First-principles data

When a (001) slab of ordered Sn0.5Ge0.5 [Pmma] (12.3 Å slab, dangling bonds saturated with H) is calculated with DFT (PBE) (remark: doubtful), the density of states within about 0.2 eV of the Fermi level is 0.041 states/eV per atom.
We ran r2SCAN meta-GGA on a (110) slab of Th3B2C3 [P2/m] (thickness t = 5.2 Å) and found that its density of states within about 0.2 eV of the Fermi level is 0.281 states/eV per atom.
When InGa2AlSb4 [P3m1] is calculated with PET-MAD-S 1.6+D3(BJ) (machine-learned potential), the lowest optical phonon at the zone centre (negative if imaginary) is 32.12 cm⁻¹.
We ran HSE06 hybrid DFT on a 2D form of ordered Hf0.5Zr0.25Ti0.25S2 [P2/m] (1L) and found that its ionization energy is 6.81 eV.